Simulation summary

Ba₄Te₃O (space group Pm3̄m, cubic) by PBEsol+D3(BJ) (remark: doubtful: it includes the strain energy of another functional's geometry) → mixing energy relative to BaO and BaTe in the Fm3̄m structure 330.1 meV atom⁻¹
BiInSb₂S₆ (space group Cm, monoclinic), pressure: 8 GPa by rVV10 → lowest optical phonon frequency at Γ (imaginary shown as negative) 59.48 cm⁻¹
TaRuN (space group P4/nmm, tetragonal) by DFT-PBEsol → E_f -0.68 eV atom⁻¹
CdIn₂GeAs₄ (space group I4̄2m, tetragonal) by DFT-PBEsol (remark: without LO-TO splitting) → highest Γ-point phonon frequency 250 cm⁻¹
MgTe (space group C2/m, monoclinic) by rVV10 → unit-cell parameter a 8.092 angstrom, length of lattice vector b 4.672 angstrom, c 7.566 angstrom, ρ_calc 3.775 g cm⁻³, mean nearest-neighbour distance 2.815 angstrom, mean interatomic distance between tellurium and its 4 nearest neighbouring atoms 2.843 angstrom; vs expt.: MgTe (wurtzite, P63mc): density 3.85 g/cm³
Zn4Se3Te (space group I-42m) by r2SCAN+D4 → E_f -0.75 eV atom⁻¹
HgPbF6 (space group R-3) by PBE0 (remark: doubtful: it relaxed to a cell whose proportions differ from the given one's by over 8%) → cell volume per atom 18.1 Å³ per atom
Sc2InAl2N5 (space group R3m) by r2SCAN+D3(BJ) → E_f -1.40 eV atom⁻¹
rhombohedral Bi2Se3 (space group R-3m), -3% uniaxial strain along [0001] by r2SCAN+D3(BJ) → unit-cell parameter a 4.168 angstrom, c 28.39 angstrom, ρ_calc 7.636 g cm⁻³, mean nearest-neighbour distance 2.895 angstrom, shortest Bi–X distance (X in the first shell) 2.852 angstrom, longest center-to-vertex distance in the Bi coordination polyhedron 3.069 angstrom; vs expt.: unstrained Bi2Se3 (R-3m): density 7.51 g/cm³ (298 K); unstrained Bi2Se3 (Sb2Te3 type, R-3m): a = 4.14, c = 28.6 Å
In3AuAs4 (space group I-42m) by DFT-HSE06 → cell volume per atom 27.5 Å³ per atom
KLiZnO₂ (space group P3m1, trigonal) by PBEsol+D3 → E_f -1.60 eV atom⁻¹
HfSn2 (space group Cmcm), -2.25% biaxial strain in the (001) plane, other dimensions held by MACE-MPA-0 (machine-learned potential) → strain-induced change in total energy 14.94 meV atom⁻¹, average in-plane stress (σxx + σyy)/2 (tensile > 0) -4.992 GPa
CsK3Au2Sb2 (space group Pm) by DFT-r2SCAN → cell volume per atom 36.3 Å³ per atom
Au3Cu5 (space group Cmmm) by rev-vdW-DF2 → electronic density of states near the Fermi level (within about 0.2 eV) 0.296 states/eV per atom
BeTe (space group P4₂/mnm, tetragonal) by DFT-PBEsol → lowest optical phonon frequency at Γ (imaginary shown as negative) 21.47 cm⁻¹, isotropic average of the lattice thermal conductivity tensor at 300 K 26.10 W m-1 K-1, κL (⊥ c, 300 K) 20.46 W m-1 K-1, lattice thermal conductivity parallel to c (300 K) 37.37 W m-1 K-1, average lattice thermal conductivity of the isotopically pure crystal at 300 K 31.24 W m-1 K-1
InAlSe₃ (space group Cc, monoclinic) by DFT-r2SCAN → E_f -0.85 eV atom⁻¹